With r²SCAN with HSE06 band edges, we obtain for carbon incorporated on the silicon sublattice in Ba2Si (dibarium silicide) (space group Pnma) (remark: further charges may be stable) a (+2/+1) level relative to the valence band maximum of 0.13 eV and a (+2/+1) level's depth below the conduction band minimum of 0.18 eV. With r²SCAN with HSE06 band edges, we obtain for arsenic incorporated on the sulfur sublattice in YPS4 (yttrium thiophosphate) (space group I4_1/acd) (32g position, fractional coordinates 0.09, 0.11, 0.0, growth environment where the defect forms most readily) (remark: further charges may be stable) a ΔEf(q = +3) with the Fermi energy at the VBM of -0.40 eV, a ΔEf(q = +2) with the Fermi energy at the VBM of -0.04 eV, a ΔEf(q = +1) with the Fermi energy at the VBM of 0.18 eV, a ΔEf(q = 0) with the Fermi energy at the VBM of 2.02 eV and a ΔEf(q = -1) with the Fermi energy at the VBM of 3.50 eV. Calculations on nitrogen incorporated on the oxygen sublattice in delta′-strontium metasilicate (Wyckoff position 4e at (0.32, 0.06, 0.54)) with r²SCAN with HSE06 band edges yield an unpaired-spin count for q = +3 of 0.00, an unpaired-spin count for q = +2 of 1, an unpaired-spin count for q = +1 of 0.00, an unpaired-spin count for q = 0 of 1 and an unpaired-spin count for q = -1 of 0.00. Calculations on fluorine incorporated on the oxygen sublattice in melilite-type Ba2MgGe2O7 (lattice site 4e (0.36, 0.86, 0.73), growth environment where the defect forms most readily) with r²SCAN with HSE06 band edges yield a ΔEf(q = +1) with the Fermi energy at the VBM of -2.23 eV, a ΔEf(q = 0) with the Fermi energy at the VBM of 1.84 eV and a ΔEf(q = -1) with the Fermi energy at the VBM of 5.55 eV. With DFT (r2SCAN), we obtain for a (11-20)-oriented surface of K3Na(SO4)2 (tripotassium sodium disulfate) (space group P-3m1) (terminated by 2 O over K3NaS2O4, from the bulk band edges) a conduction band minimum below the vacuum level of 0.5 eV. With r²SCAN with HSE06 band edges, we obtain for an aluminum self-interstitial in Al4B6O15 (space group R3) (remark: further charges may be stable) a (+3/+1) level relative to the valence band maximum of 3.37 eV, a (+3/+1) level's depth below the conduction band minimum of 4.39 eV, a (+1/−1) level relative to the valence band maximum of 4.94 eV, a (+1/−1) level's depth below the conduction band minimum of 2.83 eV, a (−1/−2) level relative to the valence band maximum of 6.93 eV and a (−1/−2) level's depth below the conduction band minimum of 0.83 eV. With DFT (r2SCAN), we obtain for the neutral aluminum vacancy in CaAl4 (space group I4/mmm) (Wyckoff 4e, x = 0, y = 0, z = 0.39, aluminum-rich growth conditions) a ΔEf of 0.6 eV. Calculations on the (2 0 -1) Cu2In2SiS6 surface (space group Cc) (terminated by a half layer of S over S, from the bulk band edges) with hybrid DFT (HSE06) yield a conduction band minimum below the vacuum level of 4.7 eV. With r²SCAN with HSE06 band edges, we obtain for F on Te's site in Cu2HfTe2S (space group C2/m) (site 4i at 0.07 0 0.79, in the growth that favours it most) a formation energy with the Fermi level at midgap of 1.74 eV. With r²SCAN+U, we obtain for a random alloy of CaCoxMg1−xSi2O6 (x = 0.5) (space group C2/c) a mean magnitude of ms(Co) inside atomic spheres of 2.63 μB. Calculations on a self-trapped hole in CdInAsS (space group R3m) with r²SCAN+rVV10 (remark: no self-trapped carrier was found) yield a polaron binding energy of 0.00 eV. Calculations on the neutral copper vacancy in ε1-copper germanide (under Cu-rich growth conditions, 2a site at x = 0.25, y = 0.25, z = 0.16) with DFT (r2SCAN) yield a ΔEf of 0.4 eV.